Cu [Fm-3m], interstitial Cl at the 1/2⟨110⟩ edge dislocation, Burgers vector 1/2⟨110⟩, line along ⟨112⟩, glide plane (111), one defect per 8.7 Å of line by r²SCAN on PBEsol geometries (remark: this method missed its lab check) => defect–dislocation interaction energy, with attraction counted as positive 2.02 eV
W [No. 229], substitutional Ru on the W site at the 1/2⟨111⟩ 71° mixed dislocation, b = 1/2⟨111⟩, ξ ∥ ⟨111⟩, (110) glide plane, defect repeated periodically every 8.2 Å along the line by PBEsol (remark: the same calculation in r2SCAN missed its lab check) => defect–dislocation interaction energy, with attraction counted as positive 1.10 eV
SiC [No. 186], interstitial H at the C core of the Frank partial of vacancy type, polytype 4H, Burgers vector b = 1/4[0001], line sense ⟨11-20⟩, fault lying in (0001), best core structure located, defects 12.3 Å apart along the core by r2SCAN (remark: this method missed its lab check in Si) => defect–dislocation binding energy at EF = EV + 0.57 eV, positive for attraction 2.26 eV, defect–dislocation binding energy at EF = EV + 1.74 eV, positive for attraction 2.05 eV
Mo [No. 229], substitutional W (Mo site) at the 1/2⟨111⟩ dislocation of edge character, b = 1/2⟨111⟩, ξ ∥ ⟨112⟩, (110) glide plane, defect repeated periodically every 7.7 Å along the line by RPBE on PBEsol geometries (remark: the same calculation in r2SCAN missed its lab check in other metals; only the best place tried, as it's hardly bound or is repelled) => defect–dislocation interaction energy, with attraction counted as positive 0.00 eV
Au [No. 225], Au-site W impurity at the 60° dislocation (b = 1/2⟨110⟩), b = 1/2⟨110⟩, ξ ∥ ⟨110⟩, (111) glide plane, defect repeated periodically every 8.7 Å along the line by r²SCAN on PBEsol geometries (remark: this method missed its lab check in other metals; relaxed with another moment than this method's; only the best place tried, as it's hardly bound or is repelled) => defect–dislocation interaction energy, with attraction counted as positive -0.02 eV
Si [Fd-3m], interstitial O at the Lomer edge dislocation, Burgers vector 1/2⟨110⟩, line along ⟨110⟩, glide plane (001), core structure: 5/7 ring, one defect per 15.4 Å of line by r2SCAN (remark: this method missed its lab check; the crystal between the cell's cores is strongly sheared) => binding energy to the dislocation in charge state 0 (positive = attractive) 1.50 eV
GaAs [F-43m], Te on As's site at the As core of the 90° Shockley partial, Burgers vector 1/6⟨112⟩, line along ⟨110⟩, glide plane (111), core structure: glide set, with the double-period reconstruction, one defect per 16.0 Å of line by r2SCAN (remark: this method missed its lab check in Si; includes the potential of a charged line, which depends on the cell) => defect–dislocation binding energy at EF = EV + 0.2 eV, positive for attraction -0.04 eV, defect–dislocation binding energy at EF = EV + 0.82 eV, positive for attraction 1.47 eV
Ge [Fd-3m], Ge vacancy at the 30° Shockley partial, Burgers vector 1/6⟨112⟩, line along ⟨110⟩, glide plane (111), core structure: glide set, with its core atoms paired along the line, one defect per 16.1 Å of line by HSE06 on r²SCAN geometries (remark: the same calculation in r2SCAN missed its lab check in Si; an electronic state is unsure) => defect–dislocation binding energy at midgap EF, q = -1 at the core and q = -2 in the bulk, positive for attraction 1.33 eV, binding energy to the dislocation in charge state 0 (positive = attractive) 1.46 eV, binding energy to the dislocation in charge state -1 (positive = attractive) 1.38 eV, binding energy to the dislocation in charge state -2 (positive = attractive) 1.22 eV
Ru [No. 194], substitutional P solute on the Ru site at the core of a basal-slip ⟨a⟩ edge dislocation, Burgers vector b = 1/3⟨11-20⟩, dislocation line ∥ ⟨1-100⟩, glide plane (0001), defect spacing along the line 9.3 Å by PBEsol (remark: the same calculation in r2SCAN missed its lab check in other metals) => defect–dislocation interaction energy, with attraction counted as positive 2.02 eV
GaN [No. 186], Cu interstitial at a threading edge dislocation, Burgers vector 1/3⟨11-20⟩, line along [0001], glide plane (1-100), core structure: 5/7 ring, one defect per 10.4 Å of line by dielectric-dependent r²SCAN hybrid on r²SCAN geometries (remark: the same calculation in r2SCAN missed its lab check in Si) => binding energy to the dislocation in charge state +1 (positive = attractive) 3.55 eV
Co [No. 194], substitutional Re solute on the Co site at the core of a basal-slip ⟨a⟩ edge dislocation, Burgers vector b = 1/3⟨11-20⟩, dislocation line ∥ ⟨1-100⟩, glide plane (0001), defect spacing along the line 8.7 Å by r²SCAN on RPBE geometries (remark: this method missed its lab check in other metals; relaxed with another moment than this method's; this method wrongly puts fcc cobalt below hcp) => defect–dislocation interaction energy, with attraction counted as positive 0.12 eV
Ta [No. 229], B on an interstitial site at the 1/2⟨111⟩ dislocation of screw character, Burgers vector b = 1/2⟨111⟩, ξ = ⟨111⟩, linear defect density of 1 per 8.5 Å by PBEsol (remark: the same calculation in r2SCAN missed its lab check) => defect–dislocation interaction energy, with attraction counted as positive 0.69 eV
Rh [No. 225], 1/2⟨110⟩ edge dislocation with an S interstitial, b = 1/2⟨110⟩, ξ ∥ ⟨112⟩, (111) glide plane, defect repeated periodically every 9.3 Å along the line by PBEsol (remark: the same calculation in r2SCAN missed its lab check in other metals) => defect–dislocation interaction energy, with attraction counted as positive 2.30 eV
Ir [No. 225], Ir-site Zn impurity at the 60° dislocation (b = 1/2⟨110⟩), b = 1/2⟨110⟩, ξ ∥ ⟨110⟩, (111) glide plane, defect repeated periodically every 8.1 Å along the line by PBEsol (remark: the same calculation in r2SCAN missed its lab check in other metals) => defect–dislocation interaction energy, with attraction counted as positive 0.53 eV
AlN [No. 186], V_N at the c-screw threading dislocation along [0001], screw dislocation, b = [0001], line parallel to b, lowest-energy core configuration found, 1 defect per 10.0 Å of dislocation length by r2SCAN (remark: this method missed its lab check in Si) => defect–dislocation binding energy at EF = EV + 1.18 eV, positive for attraction 3.65 eV, defect–dislocation binding energy at EF = EV + 3.33 eV, positive for attraction 4.73 eV